Relaxed structures from a DFT study of interstitial H next to interstitial H in CdTe (F-43m)

They can include metastable forms, forms that only their symmetry keeps from distorting, and reference structures, such as a clean host or a free molecule. Many lattices were held, and may come from another functional. Learned potentials proposed many of the starting structures, and made any amorphous part.

A supercell with the defect (108 Cd, 2 H and 108 Te atoms), relaxed in r2SCAN:
218
Lattice="0 0 19.6721 0 19.6724 0 -19.6724 0 0" pbc="T T T"
Cd -13.121 0 0
Cd -6.557 0 0
Cd -16.394 3.288 0
Cd -9.837 3.278 -0.001
Cd -3.287 3.288 0.004
Cd -6.561 6.558 -0.001
Cd -0.001 6.559 -0.002
Cd -16.393 9.835 -0.002
Cd -9.833 9.836 -0.001
Cd -13.106 13.106 0.004
Cd -6.557 13.116 -0.001
Cd 0 13.106 0
Cd -9.838 16.394 0
Cd -3.273 16.394 0
Te -11.477 1.638 1.638
Te -4.917 1.638 1.641
Te -18.032 1.659 1.639
Te -14.75 4.924 1.638
Te -8.197 4.917 1.639
Te -1.643 4.924 1.64
Te -18.033 8.197 1.639
Te -11.472 8.197 1.639
Te -4.922 8.197 1.639
Te -14.75 11.47 1.64
Te -8.197 11.477 1.639
Te -1.643 11.47 1.638
Te -18.033 14.735 1.639
Te -11.477 14.755 1.641
Te -4.917 14.755 1.638
H -18.409 18.02 1.644
Te -14.757 18.033 1.638
Te -8.197 18.033 1.639
Te -1.637 18.033 1.639
H -17.664 18.053 1.623
Cd -16.378 0.036 3.314
Cd -9.838 0 3.278
Cd -3.274 0 3.278
Cd -13.106 3.288 3.274
Cd -6.558 3.279 3.279
Cd 0 3.288 3.277
Cd -16.393 6.56 3.279
Cd -9.833 6.559 3.278
Cd -3.284 6.56 3.28
Cd -13.111 9.834 3.28
Cd -6.562 9.836 3.278
Cd -0.002 9.835 3.279
Cd -16.394 13.107 3.277
Cd -9.837 13.116 3.279
Cd -3.288 13.106 3.274
Cd -13.121 16.394 3.278
Cd -6.557 16.394 3.278
Cd -0.017 16.357 3.315
Te -8.198 1.639 4.917
Te -1.635 1.641 4.919
Te -14.735 1.66 4.938
Te -18.033 4.924 4.921
Te -11.471 4.922 4.92
Te -4.919 4.918 4.919
Te -14.752 8.197 4.919
Te -8.197 8.197 4.92
Te -1.642 8.197 4.919
Te -18.033 11.471 4.921
Te -11.475 11.476 4.919
Te -4.923 11.472 4.92
Te -1.659 14.733 4.939
Te -14.759 14.753 4.918
Te -8.196 14.755 4.918
Te -18.033 18.033 4.936
Te -11.477 18.032 4.917
Te -4.917 18.035 4.917
Cd -6.558 0.001 6.556
Cd 0 0 6.565
Cd -16.399 3.29 6.567
Cd -9.834 3.28 6.558
Cd -3.278 3.278 6.555
Cd -13.113 6.559 6.558
Cd -6.558 6.558 6.558
Cd -0.002 6.56 6.56
Cd -16.392 9.834 6.56
Cd -9.837 9.837 6.558
Cd -3.281 9.835 6.558
Cd -19.669 13.105 6.567
Cd -13.117 13.117 6.555
Cd -6.56 13.115 6.558
Cd -16.394 16.395 6.565
Cd -9.837 16.393 6.557
Cd -3.288 16.399 6.566
Cd -13.107 19.668 6.566
Te -18.033 1.643 8.201
Te -11.471 1.641 8.2
Te -4.919 1.64 8.196
Te -14.751 4.923 8.202
Te -8.197 4.919 8.198
Te -1.641 4.919 8.197
Te -18.033 8.197 8.199
Te -11.474 8.197 8.198
Te -4.92 8.196 8.198
Te -14.752 11.475 8.197
Te -8.197 11.475 8.198
Te -1.643 11.471 8.202
Te -18.033 14.751 8.201
Te -11.475 14.753 8.196
Te -4.923 14.752 8.201
Te -14.751 18.032 8.202
Te -8.197 18.033 8.195
Te -1.643 18.033 8.202
Cd -16.393 0.001 9.837
Cd -9.833 0 9.837
Cd -3.283 0.002 9.838
Cd -13.114 3.28 9.837
Cd -6.558 3.28 9.836
Cd -0.002 3.282 9.838
Cd -16.394 6.56 9.838
Cd -9.836 6.558 9.837
Cd -3.28 6.558 9.836
Cd -13.114 9.837 9.836
Cd -6.558 9.836 9.837
Cd -0.001 9.834 9.839
Cd -16.392 13.112 9.838
Cd -9.836 13.114 9.836
Cd -3.281 13.114 9.838
Cd -13.111 16.392 9.838
Cd -6.561 16.394 9.837
Cd -0.001 16.393 9.837
Te -14.753 1.64 11.476
Te -8.197 1.641 11.476
Te -1.641 1.64 11.475
Te -18.033 4.92 11.476
Te -11.474 4.918 11.476
Te -4.919 4.919 11.476
Te -14.752 8.196 11.476
Te -8.196 8.197 11.476
Te -1.641 8.197 11.476
Te -18.033 11.474 11.476
Te -11.474 11.475 11.475
Te -4.919 11.475 11.477
Te -14.752 14.753 11.475
Te -8.197 14.752 11.476
Te -1.641 14.753 11.476
Te -18.033 18.033 11.475
Te -11.472 18.033 11.475
Te -4.922 18.033 11.476
Cd -13.111 0.002 13.112
Cd -6.561 0 13.114
Cd -0.001 0.001 13.113
Cd -16.392 3.281 13.113
Cd -9.837 3.279 13.115
Cd -3.28 3.279 13.114
Cd -13.114 6.557 13.115
Cd -6.558 6.558 13.115
Cd -0.001 6.56 13.113
Cd -16.393 9.834 13.112
Cd -9.835 9.836 13.115
Cd -3.279 9.837 13.116
Cd -13.113 13.114 13.113
Cd -6.557 13.115 13.116
Cd -0.002 13.113 13.113
Cd -16.393 16.393 13.113
Cd -9.833 16.394 13.114
Cd -3.283 16.393 13.113
Te -18.033 1.642 14.749
Te -1.642 4.922 14.75
Te -14.751 11.471 14.749
Te -18.033 14.751 14.749
Te -14.751 18.033 14.748
Te -1.643 18.033 14.749
Te -11.475 1.64 14.755
Te -4.922 1.641 14.751
Te -14.753 4.918 14.754
Te -8.197 4.918 14.754
Te -18.033 8.197 14.752
Te -11.474 8.196 14.753
Te -4.919 8.197 14.754
Te -8.196 11.475 14.754
Te -1.64 11.476 14.754
Te -11.471 14.752 14.751
Te -4.918 14.753 14.756
Te -8.197 18.033 14.756
Cd -16.394 -0.001 16.384
Cd -9.837 0 16.394
Cd -19.669 3.288 16.383
Cd -13.117 3.276 16.395
Cd -6.56 3.279 16.393
Cd -16.392 6.56 16.39
Cd -9.836 6.557 16.392
Cd -3.28 6.559 16.392
Cd -13.113 9.835 16.392
Cd -6.557 9.837 16.393
Cd -0.002 9.834 16.39
Cd -16.398 13.105 16.383
Cd -9.834 13.115 16.393
Cd -3.276 13.117 16.395
Cd -13.107 16.398 16.384
Cd -6.557 16.394 16.394
Cd 0 16.395 16.384
Cd -3.287 19.668 16.385
Te -14.759 1.64 18.031
Te -8.196 1.638 18.033
Te -1.658 1.66 18.012
Te -18.033 4.923 18.029
Te -11.475 4.917 18.031
Te -4.923 4.921 18.031
Te -14.752 8.197 18.031
Te -8.197 8.197 18.031
Te -1.641 8.197 18.031
Te -18.033 11.471 18.029
Te -11.471 11.472 18.03
Te -4.918 11.476 18.032
Te -14.735 14.733 18.012
Te -8.197 14.755 18.033
Te -1.634 14.754 18.032
Te -18.032 18.033 18.012
Te -11.477 18.034 18.034
Te -4.917 18.031 18.034
Cd -0.014 0.036 19.635
Cd -16.379 16.357 19.635
Cd -13.111 6.56 19.67
Cd -3.283 9.834 19.67
